| crystal | space group | case | functional | remark | result |
|---|---|---|---|---|---|
| gaseous Mo(allyl)(CO)⁻ | - | triplet, anion of: (allyl)(carbonyl)molybdenum | r²SCAN-D4//ωB97X-D3(BJ) | a ground state's spin is unsure | electronic spin-state splitting E_quintet − E_triplet 0.05 eV |
| amorphous oxide of In and Zn in the atomic ratio 2:1 | - | In atom (bonded to 6 O; 3.87 Å from the defect) at an O vacancy holding one H (charge -1; as H on metal; the missing O was bonded to 3 In and 1 Zn; nearest metals Zn at 1.8 Å, In at 1.8 Å, In at 2.2 Å, Zn at 2.9 Å and In at 3.2 Å) | r²SCAN | not checked against measurements; a learned potential made the glass; it may ionize in a larger cell; metals trap two of the electrons, and in HSE06 such forms are almost never as stable as charge +1; without the cell's charged background, about 0.2 eV higher per unit of positive charge; with the core hole its sign may differ | initial-state In 1s core-level binding energy shift relative to the In average in the defect-free film -0.29 eV; In 1s binding energy shift in the initial-state approximation, relative to the same atom without the defect 0.15 eV |
| CaF2 | Fm-3m | fluorite-type structure, in shear on (001) along [110], other stresses relaxed | r²SCAN | past the first instability in r2SCAN | lowest phonon frequency at 21% shear strain (small-supercell wavevectors, translational modes excluded, negative if imaginary) -2.16 THz; lowest phonon frequency at 24.5% shear strain (small-supercell wavevectors, translational modes excluded, negative if imaginary) -2.95 THz |
| clean Si(001) 2×1 | - | reaction P2(g) → P2* (adsorption of a growth species), 2.36 nm² cell | r²SCAN+rVV10 | not checked against measurements | adsorption energy E(surface + adsorbate) − E(surface) − E(free adsorbate) -3.84 eV |
| aqueous [Pd(C3H4N2)(H2O)3]²⁺ | - | square planar, singlet, ligand bound by 1 ring N, protonated at ring N; ligand, in any protonation state: pyrazole | ωB97M-V/SMD//B3LYP-D4 with no outer waters | - | Wiberg bond order between palladium and the coordinated ring nitrogen 0.48; lowest Wiberg index between palladium and an aqua ligand 0.27; WBI_max(Pd–OH₂) 0.32 |
| Si-O scission by HF (aqueous, HSQ cluster model SiH2(OH)-OSiH3) | - | 3 further explicit waters, etchant at 1 mol/L, associative path | PBE0-D3(BJ)/SMD//B3LYP-D4 | this method missed its lab check | ΔG of the reactant complex vs. separated reactants (25 °C) 16.3 kJ mol⁻¹; free energy of activation from the separated reactants to the first transition state at 25 °C (Si–F bond formation with 2 hydrogen transfers) 44.1 kJ mol⁻¹; ΔG for forming the first intermediate, an adduct, from the separate reactants at 25 °C 40.5 kJ mol⁻¹; Gibbs free energy of the second intermediate (adduct) relative to the separated reactants at 25 °C 31.9 kJ mol⁻¹; ΔGPC relative to isolated reactants (T = 25 °C) 16.4 kJ mol⁻¹ |
| perovskite SrTiO3 with 2 Nb substituting for Ti and 1 Sr vacancy per 4 formula units | - | lowest arrangement found, stress-free, space group C2, pseudocubic axes a ≤ b ≤ c | r²SCAN+rVV10 | not checked against measurements; the cell is polar, so this may be a frozen ferroelectric's response; omits the quantum motion that keeps real SrTiO3 non-polar; includes local shifts around the defects | polarization P from ionic displacements and formal charges 13.6 μC/cm² |
| monoclinic HfO2 | - | scandium-on-hafnium substitution (ScHf), charge 0, spin 1/2, about C1 symmetry, nucleus: O with 3 Hf at 2.03 to 2.16 Å, 2.77 Å from the atom with the most spin | DD-PBE0 on HSE06 geometries | a lower, rearranged state exists | isotropic ¹⁷O hyperfine constant A_iso -7.83 MHz; anisotropic ¹⁷O hyperfine coupling constant b (A∥ = a + 2b) -9.45 MHz; e²qQ/h for ¹⁷O -1.22 MHz; Voronoi spin population of the atom 0.054 electrons |
| PtAl2 | Fm-3m | (311) surface, outer planes as cut: Al/Al/Pt/Al at depths of 0.0/0.9/1.3/1.8 Å | RPBE//rev-vdW-DF2 | not checked against measurements | surface energy σ (at mid-range chemical potentials) 1.32 J m-2 |
| gaseous NEt2 | - | name: diethylaminyl radical | B2GP-PLYP-D3(BJ)//ωB97X-D3(BJ) | not checked against measurements | vertical ionization potential 9.31 eV; ionization energy (adiabatic, cation rearranged) 5.07 eV; EA_vert 0.49 eV; VDE of the anion 0.78 eV |
| non-crystalline In–Ga–Zn oxide with [In]:[Ga]:[Zn] = 1:3:2 | - | Zn atom (neighbours O at 1.94, 1.95 and 2.14 Å; H at 1.67 Å; nearest metal Ga at 3.02 Å; 1.67 Å from the defect) at an O vacancy holding one H (charge +1; as H on metal; the missing O was bonded to 1 In, 1 Ga and 2 Zn; nearest metals Ga at 1.8 Å, Zn at 1.9 Å, In at 2.4 Å, Zn at 2.6 Å and Ga at 3.6 Å) | LAK on r²SCAN geometries | such values missed their lab check; a learned potential made the glass | C_Q (e²qQ/h) of ⁶⁷Zn -18.4 MHz; quadrupole asymmetry parameter η 0.87 |
| third transition state in the aqueous cleavage of the Si-Si bond of SiF-Si across the dimer of a nine-atom cage cut from Si(100) and capped with H (a cluster model of silicon) by HF | - | 3 further explicit waters, etchant at 1 mol/L, associative path; at this point: H transfer | ωB97M-V/SMD//B3LYP-D4 | - | intrinsic atomic orbital (IAO) charge on the Si center 1.17 e; IAO-derived partial atomic charge on the Si being displaced -0.27 e |
| gas-phase dissociative ionization e⁻ + TaMe5 → TaMe4⁺ + CH3 + 2 e⁻ | - | - | ωB97M-V//ωB97X-D3(BJ) | not checked against measurements | Eth (thermochemical, 0 K) 8.06 eV |
| gaseous AlC4Cl2H10NO in the saturated vapor over solid Al2(dmae)2Cl4 | - | molecular crystal, space group P21/c, 2 formula units per primitive cell, hypothetical packing copied from the Ga analogue | r²SCAN+rVV10//rev-vdW-DF2 | the same calculation in rev-vdW-DF2 missed its lab check on differences between like compounds; melting and decomposition are ignored | vapour-phase mole fraction at the temperature where the vapour pressure reaches 1 Torr 0.0026 |
| clean (100) facet of MgO | - | etch step *OH + *OH → *O + H2O(g) (H2O forming from OH and a neighbouring OH; once the site has reacted with 2 HBr), 1.41 nm² cell | r²SCAN+rVV10 | the initial surface may have a lower form | zero-point correction to the reaction energy (to the separated products) -0.07 eV |
| tetragonal O3PbTi | - | interstitial hydrogen atom (H_i) | HSE | a lower state may be missing; a charge may not be stable | ZPL for capture of a valence-band hole (initial charge state 0) 2.77 eV; relaxation energy for hole capture in charge state 0 0.92 eV; average vibrational quantum for hole capture by a center of charge 0 80 meV; lower limit on the Huang–Rhys factor for hole capture by a center of charge 0 11.5; classical barrier for nonradiative hole capture in charge state 0 0.92 eV; photoluminescence peak energy for radiative recombination of a valence-band hole with the defect in charge state 0 1.84 eV |